formula  symmetry  case  theory  remark  result  measured
Mn5Fe  Cm, no. 8  -0.8% equibiaxial strain in (100)  PET-OMat-S (machine-learned potential)  -  volume 10.5 Å³/atom  -
C9H9ClN2O2  P-1, no. 2  +0.8% equibiaxial strain in (001)  r2SCAN+D3(BJ)  doubtful  mean electron effective mass 2.69 m_e  -
HfZr2S3Te3  Cm, no. 8  P = 6 GPa  TM  -  density of states within about 0.2 eV of the Fermi level 0.196 states/eV per atom  -
C5FeO5  C2/c, no. 15  +2.4% equibiaxial strain in (100), other strain components zero  r2SCAN+rVV10  doubtful  hole mass (harmonic mean over directions) 6.528 m_e  -
zincblende BeTe  -  +2.25% [110]/[001] shear strain  mTASK  -  calculated smallest direct gap 4.775 eV  unstrained BeTe (F-43m): smallest direct gap = 4.1 eV (298 K)
MgRuGa  Amm2, no. 38  -  DFT (r2SCAN)  -  calculated band gap 0.00 eV  -
Li3Cu3P2S8  P1  -  PBEsol+D3  doubtful  mean electron effective mass 0.84 m_e  -
Sc4FeAl3  P4/mmm  +1.6% biaxial strain in the (001) plane  DFT (PBEsol)  doubtful  energy relative to the unstrained cell 3.146 meV/atom  -